Computed values

formula; space group; case; method; remark; result
cubic diamond (C); -; germanium-beryllium pair (GeC–BeC), charge -1, spin 1/2, about C3v symmetry, nucleus: C with 3 C at 1.51 to 1.52 Å and 1 Ge at 1.80 Å, 1.8 Å from the atom with the most spin, mean of 3 alike; PBEsol on HSE06 geometries; -; "A_iso(¹³C) 9.66 MHz; b(¹³C) (where A∥ = a + 2b) 2.92 MHz; Voronoi spin population of the atom 0.025 electrons"
α-Al2O3; R-3c, #167; carbon-carbon pair (CO–CO), charge +1, spin 1/2, about C1 symmetry, nucleus: C with 1 C at 1.32 Å and 3 Al at 2.02 to 2.09 Å, part of the defect and with the most spin; PBEsol on HSE06 geometries; -; "A_iso(¹³C) 12.7 MHz; b(¹³C) (where A∥ = a + 2b) 32.6 MHz; Voronoi spin population of the atom 0.321 electrons"
4H-SiC; P63mc; C on Si's site next to Si on C's site, 4H polytype, charge +1, spin 1/2, on the hexagonal site of C and the quasi-cubic site of Si, about Cs symmetry, nucleus: C with 1 C at 1.65 Å and 3 Si at 1.90 to 1.96 Å, 2.71 Å from the atom with the most spin, mean of 2 alike; DD-PBE0 on HSE06 geometries; -; "A_iso(¹³C) 3.81 MHz; b(¹³C) (where A∥ = a + 2b) 1.38 MHz; Voronoi spin population of the atom 0.011 electrons"
HfO2; Pca21; C on O's site next to Ti on Hf's site, charge +1, spin 1/2, on the O site with 3 Hf at a mean 2.10 Å, about C1 symmetry, nucleus: C with 1 O at 1.41 Å, 1 Ti at 1.94 Å and 1 Hf at 2.28 Å, part of the defect and with the most spin; r2SCAN on HSE06 geometries; "this charge is never the stable one; the electron may be partly the host's own; in a test radical the isotropic part was over 25% off the all-electron value"; "A_iso(¹³C) 120 MHz; b(¹³C) (where A∥ = a + 2b) 57.6 MHz"
Si2N2O; Cmc21; C on N's site next to O on N's site, charge +1, spin 1/2, about C1 symmetry, nucleus: C with 3 Si at 1.79 to 1.82 Å, part of the defect and with the most spin; r2SCAN on HSE06 geometries; in a test radical the isotropic part was over 25% off the all-electron value; "A_iso(¹³C) 112 MHz; b(¹³C) (where A∥ = a + 2b) 67.8 MHz"
h-BN; P63/mmc, #194; vacancy-carbon pair (VB–CN), at the measured lattice, charge -1, spin 1/2, about C1 symmetry, nucleus: C with 2 B at 1.56 to 1.69 Å and 1 N at 1.59 Å, part of the defect and with the most spin; PBEsol on HSE06 geometries; a lower, rearranged state exists; "A_iso(¹³C) 47.0 MHz; b(¹³C) (where A∥ = a + 2b) 49.5 MHz; Voronoi spin population of the atom 0.526 electrons"
beta-Ga2O3; -; tin-carbon pair (SnGa–CO), charge 0, spin 1/2, on the Ga site with 6 O at a mean 2.00 Å and the O site with 3 Ga at a mean 1.87 Å, about Cs symmetry, nucleus: C with 2 Ga at 1.87 Å and 1 Sn at 2.01 Å, part of the defect and with the most spin; PBEsol on HSE06 geometries; this charge is never the stable one; "A_iso(¹³C) 72.9 MHz; b(¹³C) (where A∥ = a + 2b) 66.5 MHz; Voronoi spin population of the atom 0.769 electrons"